Simulation summary

When silver at an interstitial site (Ag_i) in wurtzite gallium mononitride (space group P6_3mc) (charge +2, spin 1/2, about Cs symmetry, nucleus: Ga with 4 N at 1.90 to 1.95 Å, 1.9 Å from the atom with the most spin) is calculated with DD-PBE0 on HSE06 geometries, the ⁶⁹Ga quadrupole coupling constant is 17.3 MHz and the spin density integrated over the atom's Voronoi cell is -0.005 electrons.